Computed values

AgSnO(AsO4) (space group C2/c), (11-1) surface, top layer Ag, then O, from the bulk band edges; HSE06; E_vac − E_VBM 7.56 eV
InTeBr (space group P21/c); HSE06; calculated E_g (1L) 3.02 eV
BaMgIn11(001) (space group C2/m), top layer half a plane of BaIn2, then 2 In; r²SCAN; surface energy 0.41 J/m²
ilmenite-type lithium niobate (space group R-3), N-on-O substitution (N_{O}); r2SCAN with HSE06 band edges (remark: further charges may be stable); N_unpaired (q = +3) 2; N_unpaired (q = -1) 0.00
ordered Ba1.5Ca0.5Sn (space group Ibam), neutral vacant Ba site (Va_{Ba}), site 4a at 0 0 0.25, Ba-rich; r²SCAN; unrelaxed defect formation energy 2.22 eV; change in net magnetic moment 0.0 Bohr magnetons
AgGaTe2 (silver gallium telluride) (space group I-42d), H interstitial (H_{i}), in the growth that favours it most; r2SCAN+rVV10 with HSE06 band edges; formation energy at the VBM for charge state +1 1.28 eV; formation energy at the VBM for charge state -1 2.57 eV
Zr3Pd2PtIn3(11-20) (space group P-62m), top layer half a plane of In, then In; r²SCAN; vacuum work function 4.20 eV
Y3ScO6 (space group Cmc2_1), Zr-on-Sc substitution (Zr_{Sc}), in the growth that favours it most; r2SCAN with HSE06 band edges; defect formation energy at mid-gap -1.11 eV
MgZrO3 (magnesium zirconate) (space group R3c), (11-20) surface, top layer O, then 2 O; r²SCAN; E − E_VBM of occupied surface states 0.74 eV; unoccupied surface-state depth (E_c − E_ss) 0.21 eV; directionally averaged tensile surface stress 0.5 N/m
CuNb13O33(100) (space group C2/m), top layer half a plane of O, then Nb, O, half a plane of O, NbO, O, half a plane of O and NbO2; r²SCAN; surface energy 1.01 J/m²
WOBr4 (tungsten oxytetrabromide) (space group I4), O on the Br site (O_{Br}), in equilibrium with the phases into which the crystal would decompose; r2SCAN+rVV10 with HSE06 band edges; defect formation energy at mid-gap 1.85 eV
MoSeS (molybdenum sulfide selenide) (space group P-3m1), (0001) surface, top layer S, then Mo; r2SCAN+rVV10; calculated E_g,surf 0.85 eV
CuBS1.25Se0.75 (space group I-42d), random alloy; HSE06; calculated bandgap energy 2.50 eV
Ca3TeO6 (calcium orthotellurate) (space group P2_1/c), Li-on-Ca substitution (Li_{Ca}), site 2a at 0 0 0; r2SCAN with HSE06 band edges (remark: further charges may be stable); (0/-) CTL above the VBM 1.24 eV; (0/-) CTL below the CBM 4.21 eV
Cd0.875Zn0.125GeAs2 (space group I-42d), random alloy; r2SCAN+rVV10; E_mix 4.0 meV atom⁻¹; Ω (regular solution model) 0.146 eV per shared site; calculated density 5.55 g/cm3; unit-cell volume increase over the Vegard value 0.0 %
olivine-type sodium tetrachlorozincate(100), top layer Na, then 2 Cl, from the bulk band edges; r²SCAN; EA 1.86 eV
hexagonal cadmium sulfide, Co-on-Cd substitution (Co_{Cd}), in the growth that favours it most; r2SCAN+rVV10 with HSE06 band edges; defect formation energy at mid-gap 0.20 eV
InSnBr4Cl (space group C2/m); r2SCAN+rVV10; monolayer electron affinity 3.89 eV; overall nucleus-to-nucleus thickness of the 2D sheet 4.08 angstrom; basal spacing of the crystal 5.99 angstrom; shortest interlayer contact distance d_min 3.41 angstrom
PrTeCl (space group P4/nmm), (001) surface, ending in Te over Pr, from the bulk band edges; HSE06 (remark: 4f levels left out); EA 5.00 eV
D019 Mn3Ge, dilute Bi impurity; r²SCAN (remark: it replaces Ge); enthalpy of dissolution per solute atom at saturation 1.47 eV; volume change 19.5 Å³ per solute atom
CaAgScS3 (space group P2_1/m), Zr-on-Sc substitution (Zr_{Sc}), in the growth that favours it most; r2SCAN with HSE06 band edges; formation energy at the VBM for charge state +1 -0.29 eV; formation energy at the VBM for charge state 0 1.25 eV
Ca0.369Mg0.631O (space group Fm-3m), random alloy; r²SCAN; enthalpy of formation -2.96 eV atom⁻¹
Co3In2S2(10-11) (space group R-3m), top layer half a plane of CoIn, then S; r²SCAN; sphere-integrated magnetic moment of the topmost cobalt atoms 1.59 Bohr magnetons
pyroxene-type BiGaO3(100), top layer half a plane of O, then O and BiGa, from the bulk band edges; HSE06; E_vac − E_VBM 6.35 eV